Simulation summary

When Nb$_2$AlC [Cm] is calculated with PBEsol, the average DOS within approximately ±0.4 eV of the Fermi level is 0.348 states/eV per atom and the maximum phonon frequency at Γ (simulation cell) is 660.4 1/cm.

We ran LDA on Zn$_2$HgTe$_3$ [I2$_1$2$_1$2$_1$] and found that its average DOS within approximately ±0.4 eV of the Fermi level is 0.051 states/eV per atom.